Calculated properties

[r²SCAN] rhombohedral BaRhPd₂In₄ (R3̄m, rhombohedral): stiffness matrix element C11 = 139 GPa, stiffness matrix element C12 = 59.4 GPa, stiffness matrix element C13 = 37.5 GPa, stiffness matrix element C33 = 79.5 GPa, stiffness matrix element C44 = 31.6 GPa, stiffness matrix element C14 = -19.7 GPa